DFT results

Crystal & Space group & System & Theory & Remark & Result \\
\hline
In-Ga-O in the amorphous phase (In:Ga at. ratio 3:1) & - & In atom (with a share of the trapped electrons; neighbours O at 2.04, 2.10 and 2.13 Å; nearest metal Ga at 2.50 Å; 3.95 Å from the defect) at interstitial H (charge -1; as a hydroxyl; nearest metals Ga at 2.5 Å, Ga at 2.5 Å, In at 2.5 Å, In at 2.6 Å and In at 2.7 Å) & r2SCAN & a learned potential made the glass; metals trap two of the electrons, and in HSE06 such forms are almost never as stable as charge +1 & s-electron gain inside the atomic sphere vs. the same atom with no defect 0.13 \\
gas-phase abstraction pathway from Al(CH$_{3}$)$_{2}$Cl + H to Al(CH$_{3}$)$_{2}$ + HCl & - & - & transition-state theory with Eckart tunneling on ωB97M-V//ωB97X-D3(BJ) & - & log₁₀ of the rate coefficient in cm³ molecule⁻¹ s⁻¹ at 100 °C in the high-pressure limit -22.5; log₁₀ of the rate coefficient in cm³ molecule⁻¹ s⁻¹ at 200 °C in the high-pressure limit -20.0; log₁₀ of the rate coefficient in cm³ molecule⁻¹ s⁻¹ at 300 °C in the high-pressure limit -18.4; log₁₀ of the rate coefficient in cm³ molecule⁻¹ s⁻¹ at 400 °C in the high-pressure limit -17.2 \\
C-type O$_{3}$Y$_{2}$ & - & N-H pair ($\mathrm{N_{O}}$–$\mathrm{H_{i}}$), net charge 0 e & r2SCAN & - & net atomic charge from Bader analysis for one O atom 3.1 Å from the center of the defect -1.47 e; net atomic charge from Bader analysis for one O atom 3.3 Å from the center of the defect -1.46 e; mean QTAIM charge q(O) of 2 atoms 3.4 Å from the centre of the defect -1.46 e; net atomic charge from Bader analysis for one Y atom 3.5 Å from the center of the defect 2.19 e; net atomic charge from Bader analysis for one Y atom 3.6 Å from the center of the defect 2.21 e; net atomic charge from Bader analysis for one Y atom 3.7 Å from the center of the defect 2.20 e \\
a free-standing (101) film of 5 cation layers cut from polar orthorhombic (Pca21) Hf0.5Zr0.5O2 & - & polar axis c, Hf and Zr in alternate planes, bare & PBEsol on r²SCAN+rVV10 geometries & not checked against measurements & bulk energy of the parent phase with respect to monoclinic P21/c bulk 55.2 meV per cation \\
solid Al2(C8H20N3)H5 (C8H20N3 has SMILES CN(C)CC[N-]CCN(C)C) & - & molecular solid, SG P212121, 4 f.u./primitive cell & rev-vdW-DF2 & - & mass density 1.074 g/cc; shortest of the three unit-cell edge lengths 6.164 Å; middle lattice constant 12.646 Å; longest cell axis length 17.230 Å \\
interstitial O in amorphous In-Ga oxide (In:Ga = 1:1) & - & Fermi level at the conduction band minimum, against ½O2 & DD-PBE0 & a learned potential made the glass; not checked against measurements, and a related check on crystals missed & σ of the defect formation energy E^f over all sampled sites for q = 0 0.16 eV; σ of the defect formation energy E^f over all sampled sites for q = -2 0.33 eV \\
clean monoclinic HfO$_{2}$($\bar{1}$11) surface & - & C atom (bonded to 3 H and Ga; C-Ga 1.99 Å) of intact adsorbed GaMe3, θ = 0.76 nm⁻² & r²SCAN on r²SCAN+rVV10 geometries & - & ground-state QTAIM charge of C -0.37 e; C Bader charge (core-hole state, incl. hole charge) -1.20 e; adsorbate Bader electron gain in the core-hole state (overstates charge transfer) 0.13 \\
amorphous Si3N4 with 4.3 NH2 and 4.3 NH per nm² & - & reaction Hf(NMe2)4 → HfC8H24N4* (in which the surface's N-Si bond parts; Hf(NMe2)4 = tetrakis(dimethylamido)hafnium), 1.16 nm² cell, gas at 10 Pa & transition-state theory on optB88-vdW//r²SCAN+rVV10 & r2SCAN+rVV10 missed its lab check on sticking probabilities; its edge-sharing tetrahedra may be unusually reactive; one patch of a glass that a learned potential made; the adsorbed molecule has a nearly broken bond; the slab has a lower form; with estimated vibrations & log10 of the surface reaction rate constant relative to the adsorbed state, k in s⁻¹, T = 250 °C 1.5 \\
WC & P-6m2 & randomly placed Cl atoms on C sites, 11.8 per 100 lattice sites, or 24% of the C sites & r²SCAN on PBEsol geometries & - & approximate W share of the projected DOS at the Fermi level 93 %; approximate C share of the projected DOS at the Fermi level 4 %; approximate Cl share of the projected DOS at the Fermi level 3 % \\
RuAl(110) (clean surface) & - & Cl atom (in Cl2Sn; bonded to Sn) of reacted SnCl4 (split into Cl2Sn (on Ru) and 2 × Cl (on Al and Ru)), θ = 1.00 nm⁻² & r²SCAN ΔSCF on r²SCAN+rVV10 geometries & not checked against measurements; other products may be lower & initial-state Cl 2p3/2 chemical shift referenced to Sn-bonded Cl in the free SnCl$_{4}$ molecule, after adding the surface's pre-adsorption work function -1.17 eV \\
a-InGaZnO$_{4}$ (6.9 OH/nm²) & - & MoO2Cl2 adsorbed on a full inhibitor layer of (dimethylamino)trimethylsilane (bound by SiMe3(NMe2) + H* → SiC3H9* + C2H7N; 3.4 per nm²), less one molecule per cell,, A = 1.16 nm² per cell & r²SCAN+rVV10 & not checked against measurements; one patch of a glass that a learned potential made; the slab has a lower form & energy of molecular adsorption, with negative values meaning bound -1.41 eV \\
amorphous phase of In-Ga-Zn-O with 5:1:3 cation stoichiometry & - & O atom (bonded to 2 In and 2 Zn; to 2 In and 3 Zn without the defect; 2.72 Å from the defect) at an O vacancy holding one H (charge -1; as H on metal; the missing O was bonded to 3 In and 1 Zn; nearest metals In at 1.9 Å, Zn at 2.3 Å, In at 2.3 Å, In at 2.5 Å and In at 3.7 Å) & HSE06 on r²SCAN geometries & such values missed their lab check; a learned potential made the glass; it may ionize in a larger cell; metals trap two of the electrons, and in HSE06 such forms are almost never as stable as charge +1 & ¹⁷O quadrupole coupling C_Q (eQV_zz/h) 1.66 MHz \\
gas-phase dissociative ionization e⁻ + Nb(vinyl)Cl4 → NbCl4 + C2H3⁺ + 2 e⁻ & - & - & B2GP-PLYP-D3(BJ)//ωB97X-D3(BJ) & not checked against measurements & thermochemical threshold at 0 K 10.74 eV \\
electron-induced loss of a singly charged fluorine cation from gas-phase SeF$_{5}$ leaving neutral SeF$_{4}$ and 2 free electrons & - & - & B2GP-PLYP-D3(BJ)//ωB97X-D3(BJ) & not checked against measurements & thermochemical threshold at 0 K 18.53 eV \\
Ir & - & crystal structure from r2SCAN & HSE06 + Boltzmann transport with a constant mean free path & not checked against measurements & [ρ(B) − ρ(0)]/ρ(0) (orbital, B ⊥ J, mean of three axes, Bλ = 100 T nm) 0.37 %; [ρ(B) − ρ(0)]/ρ(0) (orbital, B ⊥ J, mean of three axes, Bλ = 1000 T nm) 15 %; orbital contribution to the longitudinal magnetoresistance at Bλ = 100 T nm, averaged over x, y and z 0.15 %; orbital contribution to the longitudinal magnetoresistance at Bλ = 1000 T nm, averaged over x, y and z 5.9 % \\
ZrO$_{2}$ (zirconium oxide) & Pca2$_{1}$ & Li interstitial ($\mathrm{Li_{i}}$) & r²SCAN with HSE06 band edges + a polaron self-interaction correction & the carriers may be the host's own; a lower state may be missing & ZPL (h⁺ capture at q = 0) 4.79 eV; Franck-Condon shift d$_{FC}$ for capture of a hole by a center of charge 0 0.91 eV; mean phonon energy ħω for hole capture at q = 0 64 meV; S (Huang–Rhys, lower bound) for h⁺ capture at q = 0 14.2; classical barrier for nonradiative hole capture in charge state 0 4.16 eV; spectral width of the emission at T = 300 K (h⁺ capture, initial q = 0) 0.62 eV \\